With PET-OMAD-S (machine-learned potential), we obtain for Ga$_{2}$S$_{2}$Te (I4$_{1}$md, #109) a ΔH$_{f}$ of -0.56 eV atom⁻¹.
Calculations on NaLiTiTeO6 (R3) with r²SCAN+D3(BJ)-ATM yield a ΔH$_{f}$ of -2.18 eV atom⁻¹.
Calculations on Zn$_{3}$Ba$_{2}$S$_{5}$ (Cmmm, #65) with HSE06 yield a ΔH$_{f}$ of -1.20 eV atom⁻¹.
Calculations on CuAg$_{2}$SiTe$_{4}$ (I-42m, #121) with PBEsol yield a ΔH$_{f}$ of -0.02 eV atom⁻¹.